Calculations on the HgS (001) surface (Pmmn, No. 59) (12.4 Å film) with HSE06 yield a calculated lowest direct band-gap energy E_dir of 0.225 eV. In experiments on bulk HgS (α (cinnabar, hexagonal), P3121), the band gap is 2.0 eV.

Calculations on Na5H4F (C2/m, No. 12) with PET-MAD-S 1.6 (machine-learned potential) yield a formation energy per atom of -0.81 eV atom⁻¹.

Calculations on a neutral S vacancy in AgAlGeS4 (I-4) (35-atom cell) with HISS+SOC yield a calculated largest eigenvalue gap in the neighborhood of the Fermi level of 3.486 eV and a calculated HOMO-LUMO gap of 3.486 eV.

Calculations on Ba on the K site (Ba_K) in KFeFCl2 (P4/mmm, No. 123) (1 in 6) with r2SCAN yield a unit-cell parameter a of 5.064 Å, a length of lattice vector c of 3.970 Å, a mean dopant-site bond length (CN = 22) of 3.669 Å and a relative change in mean atomic volume of 1.396 %.

With PBEsol+SOC, we obtain for MnBSi (P21/m) an electronic DOS in a window of about ±0.2 eV centered on the Fermi energy of 0.177 states/eV per atom.

With HSE06, we obtain for Zn on the Cd site (Zn_Cd) in ordered Cd0.25Hg0.75S (Pmn21, No. 31) (1 in 4) a calculated largest eigenvalue gap in the neighborhood of the Fermi level of 0.914 eV and a calculated HOMO-LUMO gap of 0.914 eV.

Calculations on a 2D sheet of Bi2Sb4Se3Te6 (Cm, No. 8) (2 layers) with HSE06+D3(BJ) (remark: doubtful) yield a CBM depth below vacuum of 4.45 eV.

With PBEsol, we obtain for Li2GeSO2 (Cc, No. 9) a m_e* of 0.40 mₑ.

With r2SCAN, we obtain for a neutral missing Sc atom (v_Sc) in ScPt5P (P4/mmm, No. 123) (28-atom cell) a mean radial displacement of the defect's first coordination shell (positive outward) of -0.034 Å and a largest atomic shift in the host crystal of 0.050 Å.

Calculations on the (110) surface of CaBi2O4 (Fdd2) (8.2 Å film) with PBEsol yield a VBM depth below vacuum of 4.03 eV.

With HSEsol, we obtain for the (110) surface of PuTe (Fm-3m) (6.5 Å film) a largest atomic spin magnetic moment of 5.531 μ_B.

Calculations on V2AgO6 (P-1, No. 2) with r2SCAN yield a calculated bandgap energy of 0.55 eV.

Calculations on Sc3Zn2In (P4/mmm, No. 123) with r2SCAN yield an electronic DOS in a window of about ±0.4 eV centered on the Fermi energy of 0.662 states/eV per atom.

Calculations on neutral Ti on the Al site (Ti_Al) (next to 4 Al, 4 Nb and 4 Ti) in Ti2NbRuAl4 (Pmmm, No. 47) (32-atom cell) with r2SCAN+SOC yield an electronic DOS in a window of about ±0.4 eV centered on the Fermi energy of 0.638 states/eV per atom.

Calculations on the (100) surface of CsCuF3 (I4/mcm) (12.9 Å film) with r2SCAN+SOC (remark: doubtful) yield an electronic DOS in a window of about ±0.2 eV centered on the Fermi energy of 0.227 states/eV per atom.

Calculations on Sc2AsPO8 (Amm2, No. 38) with revTPSS (remark: doubtful: it includes the strain energy of another functional's geometry) yield an E_mix (ref. ScPO4 and ScAsO4, both Cmcm) of 6.963 meV atom⁻¹.

Calculations on the K2NiF4-type Sr2CrO4 (001) surface (12.6 Å film) with r2SCAN yield an average nearest-neighbor distance of 2.107 Å, a separation of the film's two opposite outermost atomic planes of 10.27 Å and a shortest interatomic distance d_min of 1.893 Å.

Calculations on a neutral missing N atom (v_N) (site 2 of 5) in InAl5N5P (Cm, No. 8) (36-atom cell, from the pure elements) with LDA (remark: doubtful: it includes the strain energy of another functional's geometry) yield a defect formation enthalpy ΔH_f of 5.05 eV.

With vdW-DF-cx, we obtain for Pt7Cu (Fm-3m, No. 225) an electronic DOS in a window of about ±0.4 eV centered on the Fermi energy of 1.199 states/eV per atom.

With LDA, we obtain for the (11-20) surface of MgY2S3 (P-3m1) (7.6 Å film) an electronic DOS in a window of about ±0.2 eV centered on the Fermi energy of 0.470 states/eV per atom.

With r2SCAN+SOC, we obtain for Li substituting for Au in NbAu2 (P6/mmm) (1 in 18) (remark: doubtful: it includes the strain energy of another functional's geometry) a substitutional energy of -0.23 eV.

Calculations on BaMgBiH (P4/nmm) with r2SCAN yield a m_e* of 0.34 mₑ.

Calculations on S substituting for Cl (site 2 of 2) in NiCl2 (P63mc) (1 in 16) with r2SCAN+rVV10 yield a total spin moment per cell of 15 μ_B and a largest atomic spin magnetic moment of 1.592 μ_B.

With r2SCAN, we obtain for a neutral missing Au atom (v_Au) (site 4 of 4) in AuAgIn (P3m1, No. 156) (48-atom cell) (remark: doubtful) an electronic DOS in a window of about ±0.4 eV centered on the Fermi energy of 0.278 states/eV per atom.

Calculations on delafossite PtCoO2 with WC yield an electronic DOS in a window of about ±0.4 eV centered on the Fermi energy of 0.258 states/eV per atom.

Calculations on the YRe4Si2 (001) surface (P42/mnm, No. 136) (10.3 Å film) with r2SCAN+D3(BJ) yield an electronic DOS in a window of about ±0.2 eV centered on the Fermi energy of 0.479 states/eV per atom.

With r2SCAN+rVV10, we obtain for Ti4N3 (I4/mmm, No. 139) a formation energy per atom of -1.80 eV atom⁻¹.

With r2SCAN, we obtain for Au5Ni4 (I4/mmm) a calculated bandgap energy of 0.00 eV.

Calculations on a neutral Ru interstitial (Ru_i) in Ru3Pd2Ni3Ge8 (Pm, No. 6) (32-atom cell, from the pure elements) with r2SCAN+rVV10 yield a defect formation enthalpy ΔH_f of 2.80 eV.

Calculations on Cu on the Ga site (Cu_Ga) in zincblende GaN (F-43m, No. 216) (1 in 16) with TASK yield a total spin moment per cell of 2 μ_B and a largest atomic spin magnetic moment of 0.716 μ_B.

With TM, we obtain for Sb on the Ge site (Sb_Ge) (site 2 of 4) in SnSi2Ge3 (P-4m2, No. 115) (1 in 12) (remark: doubtful: it includes the strain energy of another functional's geometry) a substitutional energy of 0.89 eV.

Calculations on P substituting for Te (site 1 of 2) in Zr3SSe3Te2 (P3m1) (1 in 8) with r2SCAN+SOC (remark: doubtful: it includes the strain energy of another functional's geometry) yield a substitutional energy of 1.01 eV.